- rubidium manganese trichloride [Pm-3m, cubic]: r2SCAN+U electron effective mass 0.86 m_e
- holmium iron boride Ho3FeB7 [Cmcm, orthorhombic]: r²SCAN (remark: 4f moments left out) log moment slope with log volume 2.97, hydrostatic bulk modulus 176 GPa
- hafnium chromium boride HfCrB2 [Amm2, orthorhombic]: r²SCAN plasma frequency 0.95 eV, rms Fermi velocity 2.38 ×10⁵ m/s, resistivity times mean free path 139 ×10⁻¹⁶ Ω m², lowest plasma frequency 0.76 eV, highest plasma frequency 1.03 eV, resistivity times mean free path along best axis 119 ×10⁻¹⁶ Ω m²
- rubidium hexachloroplatinate [Fm-3m, cubic]: r2SCAN+rVV10 formation energy -1.55 eV/atom [experiment: formation enthalpy = -1.4344 eV/atom (298 K)]